r2SCAN gives the NdNi2As2 (101) surface (I4/mmm, no. 139) (terminated by As over Ni) an azimuthally averaged tensile surface stress of 1.7 N/m.